Calculated properties

| formula | space group | system | method | excitation energy of the lowest bright exciton (using the HSE06 band gap) [eV] |
|---|---|---|---|---|
| TaGaSr$_{2}$O$_{6}$ | R-3, No. 148 | gap: HSE06 | the Bethe-Salpeter equation (on r2SCAN's bands, from HSE06's gap) | 5.28 |
| double perovskite CaSr$_{2}$TeO$_{6}$ | - | gap: HSE06 | the Bethe-Salpeter equation (on r2SCAN's bands, from HSE06's gap) | 5.18 |
| ordered Cs$_{0.2}$Li$_{0.8}$Cl | P-4m2, No. 115 | gap: HSE06 | the Bethe-Salpeter equation (on r2SCAN's bands, from HSE06's gap) | 6.05 |
| scheelite-type WBaO$_{4}$ | - | gap: HSE06 | the Bethe-Salpeter equation (on r2SCAN's bands, from HSE06's gap) | 4.55 |
| AlOCl | P4$_{2}$/nmc, No. 137 | gap: HSE06 | the Bethe-Salpeter equation (on r2SCAN's bands, from HSE06's gap) | 6.06 |